Computed values

Q: What does r2SCAN give for a neutral Al vacancy (site 2 of 3) in CuAl5 in P-6m2 (24-atom cell)?
A: The density of states within about 0.4 eV of the Fermi level is 0.373 states/eV per atom.

Q: What does r2SCAN give for a neutral Cu vacancy (V_Cu) in Ti4CuAl in #123 (24-atom cell, from the pure elements)?
A: The formation energy is 1.5 eV.

Q: What does r2SCAN give for a Rb substitutional on Sr (Rb_Sr) in SrAl4O7 in #15 (1 in 4)?
A: The net spin moment of the cell is 1 μB and the largest spin moment on one atom is 0.444 μB.

Task: estimate the r2SCAN result for a neutral Se vacancy (V_Se) (site 1 of 2) in a sheet of HBiSe2O6 (30-atom cell) (remark: doubtful).
Answer: electron affinity 4.3 eV

Q: What does vdW-DF3-opt2 give for eta-AuSn4 in #68?
A: The density of states within about 0.4 eV of the Fermi level is 0.432 states/eV per atom.

Task: estimate the PET-OMat-S (machine-learned potential) result for Fe3SnGe in #166 (remark: without LO-TO splitting).
Answer: highest zone-center phonon 268 cm-1

Q: What does PBEsol give for PtAgCuAl3 in Pmm2?
A: The density of states within about 0.4 eV of the Fermi level is 0.396 states/eV per atom.

Q: What does r2SCAN give for the (110) surface plane of Mg2RhAu in #225 (4.5 Å film)?
A: The mean distance to the nearest neighbour is 2.698 Å, the distance between the film's outermost nuclei is 2.652 Å and the shortest distance between two atoms is 2.674 Å.

Task: estimate the PET-MAD-S 1.6 (machine-learned potential) result for Ga substituting for Zn in Ba3Au2Zn2P4 in P-3m1 (1 in 8).
Answer: substitution energy 0.3 eV

Q: What does r2SCAN give for Pd9AgBi2 in #123?
A: The density of states within about 0.4 eV of the Fermi level is 0.608 states/eV per atom.

Task: estimate the HSE06 result for a Cu substitutional on Cd (Cu_Cd) (site 2 of 3) in MgCd7O8 in #156 (1 in 21) (remark: doubtful).
Answer: theoretical widest gap near the Fermi level 1.281 eV and net spin moment of the cell 1 μB

Task: estimate the r2SCAN+rVV10 result for a Fe substitutional on Os (Fe_Os) in C15 ThOs2 (1 in 16).
Answer: density of states within about 0.4 eV of the Fermi level 0.912 states/eV per atom, spin polarisation near the Fermi level -3.09 %, net spin moment of the cell 2.072 μB and largest spin moment on one atom 2.800 μB